First-principles data

crystal & system & method & remark & result \\
\hline
thermal Ir ALD on Ir(111) (Ir(acac)3 + H$_{2}$) & doses: 10 Pa for 2 s then 100 Pa for 10 s, with 5 s purges, acac: acetylacetonate & a mean-field microkinetic model on rev-vdW-DF2 (worse than guessing on published processes) & this model missed its lab check; the model has no sink for the precursor's carbon, so any that stays limits growth; self-limited growth, with solid C favoured & net per-cycle Ir growth at 300 °C 0.41 atoms/nm²; net per-cycle Ir growth at 400 °C 0.27 atoms/nm² \\
thermal ALD of IrSi on Si-terminated IrSi(011) (b < a < c setting) using Ir(CH$_{2}$CHCH$_{2}$)(CO)$_{3}$ followed by SiH$_{3}$Cl & doses: 10 Pa for 2 s then 100 Pa for 10 s, with 5 s purges & a mean-field microkinetic model on rev-vdW-DF2 (worse than guessing on published processes) & this model missed its lab check; growth from the precursor alone may be false; the model has no sink for the precursor's carbon, so any that stays limits growth; some by-products' volatility is assumed; no growth of IrSi, with solid SiC favoured; that may be false, as this functional puts deposition too far uphill & net per-cycle Ir growth at 200 °C 0.095 atoms/nm²; net per-cycle Si growth at 200 °C 0.16 atoms/nm² \\